First-principles data

FrZnCmTe3 (Cmcm) / r2SCAN+rVV10 / 3d orbital population per Zn atom (occupied states): 10 / centre of gravity of the occupied Zn 3d states with respect to the top of the valence band: -6.85 eV / occupation number n_6d per Cm atom: 2.0 / occupation number n_5f per Cm atom: 7.2 / center of gravity of occupied Cm 5f states relative to the valence band edge Ev: -3.11 eV / 5s orbital population per Te atom (occupied states): 1.8
ScNiRh4Ga2 (P4/mmm) / r²SCAN / 3d orbital population per Sc atom (occupied states): 1.8 / centre of gravity of the occupied Sc 3d states with respect to the Fermi energy: -2.92 eV / 3d orbital population per Ni atom (occupied states): 8.6 / centre of gravity of the occupied Ni 3d states with respect to the Fermi energy: -2.33 eV / 4d orbital population per Rh atom (occupied states): 8.4 / centre of gravity of the occupied Rh 4d states with respect to the Fermi energy: -2.77 eV
Ta2OTe4Br10 (P-1) / r2SCAN+rVV10 / 5d orbital population per Ta atom (occupied states): 2.9 / centre of gravity of the occupied Ta 5d states with respect to the top of the valence band: -3.39 eV / 2p orbital population per O atom (occupied states): 4.7 / centre of gravity of the occupied O 2p states with respect to the top of the valence band: -4.70 eV / 5s orbital population per Te atom (occupied states): 1.9 / centre of gravity of the occupied Te 5s states with respect to the top of the valence band: -10.64 eV
CaLa2MgRu (P4/mmm) / r²SCAN / 5d orbital population per La atom (occupied states): 2.4 / centre of gravity of the occupied La 5d states with respect to the Fermi energy: -1.63 eV / 4f orbital population per La atom (occupied states): 0.2 / centre of gravity of the occupied La 4f states with respect to the Fermi energy: -1.44 eV / 4d orbital population per Ru atom (occupied states): 7.5 / centre of gravity of the occupied Ru 4d states with respect to the Fermi energy: -2.19 eV
MoTeSe (P-3m1) / r2SCAN+rVV10 / 4d orbital population per Mo atom (occupied states): 5.3 / centre of gravity of the occupied Mo 4d states with respect to the top of the valence band: -2.91 eV / 5s orbital population per Te atom (occupied states): 1.8 / centre of gravity of the occupied Te 5s states with respect to the top of the valence band: -11.85 eV / 5p orbital population per Te atom (occupied states): 4.1 / centre of gravity of the occupied Te 5p states with respect to the top of the valence band: -3.66 eV
Tl2SnTeSe5 (Cmc2_1) / r2SCAN+rVV10 / 5s orbital population per Te atom (occupied states): 1.9 / centre of gravity of the occupied Te 5s states with respect to the top of the valence band: -12.02 eV / 5p orbital population per Te atom (occupied states): 3.3 / 4p orbital population per Se atom (occupied states): 4.4 / centre of gravity of the occupied Se 4p states with respect to the top of the valence band: -2.71 eV
Ti3Pd3GeSi2 (P-62m) / r²SCAN / 4p orbital population per Ge atom (occupied states): 3.2 / centre of gravity of the occupied Ge 4p states with respect to the Fermi energy: -3.59 eV / 3p orbital population per Si atom (occupied states): 3.2 / centre of gravity of the occupied Si 3p states with respect to the Fermi energy: -3.45 eV
Pd12Cu3In (P4/mmm) / r²SCAN / 4d orbital population per Pd atom (occupied states): 9.3 / centre of gravity of the occupied Pd 4d states with respect to the Fermi energy: -2.63 eV / 3d orbital population per Cu atom (occupied states): 9.8 / centre of gravity of the occupied Cu 3d states with respect to the Fermi energy: -2.08 eV / 5s orbital population per In atom (occupied states): 1.1 / centre of gravity of the occupied In 5s states with respect to the Fermi energy: -6.39 eV
Y2Cu3Au (Imm2) / r²SCAN / 4d orbital population per Y atom (occupied states): 2.1 / centre of gravity of the occupied Y 4d states with respect to the Fermi energy: -2.49 eV / 3d orbital population per Cu atom (occupied states): 9.7 / centre of gravity of the occupied Cu 3d states with respect to the Fermi energy: -3.25 eV / 5d orbital population per Au atom (occupied states): 9.6 / centre of gravity of the occupied Au 5d states with respect to the Fermi energy: -5.34 eV
Sr14Sn3As12 (R3) / r2SCAN+rVV10 / 5s orbital population per Sn atom (occupied states): 1.4 / centre of gravity of the occupied Sn 5s states with respect to the top of the valence band: -7.41 eV / 5p orbital population per Sn atom (occupied states): 2.5 / 4s orbital population per As atom (occupied states): 1.7 / centre of gravity of the occupied As 4s states with respect to the top of the valence band: -9.67 eV / 4p orbital population per As atom (occupied states): 4.7
C20H12N4S2Se2 (P21/c) / r2SCAN+rVV10 / 4p orbital population per Se atom (occupied states): 3.2 / centre of gravity of the occupied Se 4p states with respect to the top of the valence band: -4.23 eV / 3p orbital population per S atom (occupied states): 3.8 / centre of gravity of the occupied S 3p states with respect to the top of the valence band: -3.95 eV
LiSc(CN2)2 (Pbcn) / r²SCAN / 3d orbital population per Sc atom (occupied states): 1.3 / centre of gravity of the occupied Sc 3d states with respect to the top of the valence band: -3.82 eV / 2p orbital population per C atom (occupied states): 1.9 / centre of gravity of the occupied C 2p states with respect to the top of the valence band: -4.90 eV / 2p orbital population per N atom (occupied states): 4.0 / centre of gravity of the occupied N 2p states with respect to the top of the valence band: -3.47 eV